Calculated properties

* Li substituted at the W position in non-crystalline W50Si20N30, mean over sites: RPBE on r2SCAN geometries (remark: not checked against measurements; a learned potential made the glass; only 2 sites gave a value; sites were chosen for an easy hop of the host's atom) binding energy to a neighbouring W vacancy (positive if they attract) 0.15 eV